First-principles data

Calculations on a barium magnesium pyrophosphate(011) slab (space group P21/c, monoclinic) with r²SCAN yield a specific surface energy of 0.78 J m-2.
Calculations on the (100) surface of Pd2P2O7 (space group C2/c) with r²SCAN (remark: may be polar) yield a specific surface energy of 1.41 J m-2.